DFT results

DFT-HSE06 gives BaSn(BO₃)₂ [R3̄] a net magnetization of 0.0 μB per atom. DFT-r2SCAN gives intermetallic Pr₄Cu₃Bi₈ [P4̄2m] (remark: 4f moments left out) a net magnetization of 0.0 μB per atom. DFT-r2SCAN gives MgAu5 [P-62m] a net magnetization of 0.0 μB per atom. DFT-r2SCAN predicts that intermetallic LaCuZn [P6̄2m] has a net magnetization of 0.0 μB per atom. DFT-r2SCAN predicts that the calcium nickel germanide CaNiGe₃ [I4mm] has a net magnetization of 0.0 μB per atom. DFT-r2SCAN predicts that ZrFe4Si2 [Pnnm] has a net magnetization of 1.3 μB per atom. DFT-r2SCAN gives AgGa2AsSe2 [I-4m2] a net magnetization of 0.0 μB per atom. DFT-r2SCAN predicts that Fe2Ni8Ge [C2/m] has a net magnetization of 0.9 μB per atom. DFT-r2SCAN predicts that the hafnium nitride Hf₄N [Pmna] has a net magnetization of 0.0 μB per atom. DFT-r2SCAN predicts that La4Bi3Te [I4/mmm] has a net magnetization of 0.0 μB per atom. r2SCAN+rVV10 predicts that the gold tin selenide Au₂SnSe₃ [Cc] has a net magnetization of 0.0 μB per atom. HSE06+D3 gives GeSiSe3 [P21/c] a net magnetization of 0.0 μB per atom.